Computed values

| Compound | Space group | Case | Theory | Result |
|---|---|---|---|---|
| rh-indium oxide | - | - | DFT (PBEsol) | wavenumber of the lowest-lying optical phonon at the Brillouin zone centre (negative if imaginary) 121.8 cm⁻¹ |
| BaBiO₂I | #107 | strained +4.5% in shear between [100] and [001] | DFT (r2SCAN) | wavenumber of the lowest-lying optical phonon at the Brillouin zone centre (negative if imaginary) 52.80 cm⁻¹; average high-frequency dielectric constant 5.088; long-wavelength refractive index n_∞ averaged over polarisation directions 2.256 |
| Co₂Ni₃Ag | #123 | - | EAM (force field) | wavenumber of the lowest-lying optical phonon at the Brillouin zone centre (negative if imaginary) 72.55 cm⁻¹ |
| KInO₂ | #166 | - | DFT (r2SCAN) | wavenumber of the lowest-lying optical phonon at the Brillouin zone centre (negative if imaginary) 115.7 cm⁻¹; average high-frequency dielectric constant 3.602; long-wavelength refractive index n_∞ averaged over polarisation directions 1.898; n_e − n_o -0.169 |
| V₂GaC MAX phase | - | +3% (0001) biaxial strain | SevenNet-0 (machine-learned potential) | wavenumber of the lowest-lying optical phonon at the Brillouin zone centre (negative if imaginary) 63.36 cm⁻¹ |
| Hf₃TiRh₂ | #99 | - | DFT (r2SCAN) | wavenumber of the lowest-lying optical phonon at the Brillouin zone centre (negative if imaginary) 63.29 cm⁻¹ |
| NbSTe | P3m1 | - | r²SCAN+rVV10 | wavenumber of the lowest-lying optical phonon at the Brillouin zone centre (negative if imaginary) 20.47 cm⁻¹ |
| WCoIrRh | #119 | - | PET-OMat-S (machine-learned potential) | wavenumber of the lowest-lying optical phonon at the Brillouin zone centre (negative if imaginary) 129.8 cm⁻¹ |
| CrB-type scandium monosilicide | #63 | under uniaxial strain of -2% in the [010] direction | HISS | wavenumber of the lowest-lying optical phonon at the Brillouin zone centre (negative if imaginary) 203.8 cm⁻¹ |
| BaSrCa₂Ge₂ | #31 | with the lattice vectors of BaSrCa₂Sn₂ | DFT (r2SCAN) | wavenumber of the lowest-lying optical phonon at the Brillouin zone centre (negative if imaginary) 44.90 cm⁻¹ |
| SbGa₃P₄ | #156 | - | PET-OMat-S (machine-learned potential) | wavenumber of the lowest-lying optical phonon at the Brillouin zone centre (negative if imaginary) 36.43 cm⁻¹ |
| Cs₂PdS₂ | #71 | - | PET-OMAD-S (machine-learned potential) | wavenumber of the lowest-lying optical phonon at the Brillouin zone centre (negative if imaginary) 52.58 cm⁻¹; directionally averaged lattice thermal conductivity κ_L at 300 K 2.443 W/m-K; average κ_L at 300 K (isotopically pure) 2.474 W/m-K |